First-principles data

When one impact of a neutral 35 eV Ar atom on (100)-oriented Si slab with a 2×1 reconstruction and every dimer atom singly terminated by Cl (incident along the normal, aimed at a point 0.1 Å from the highest atom, which is Cl, on a line that passes 0.10 Å from Cl 1.9 Å above the top and 0.67 Å from Si at the top, slab at 0 K, at the moment of the greatest force on the projectile) is calculated with r2SCAN molecular dynamics (remark: one trajectory, not a mean), the projectile force F_proj is 51.2 eV/Å, the projectile–nearest Cl distance is 1.47 Å, the instantaneous penetration depth of the projectile from the topmost host atom (negative above it) is -3.18 Å and the E_kin of the projectile is 9.45 eV.